DFT results

Calculations on Sc2Se3 [R-3c] with OFR2 yield a CBM effective mass of 1.08 m_0.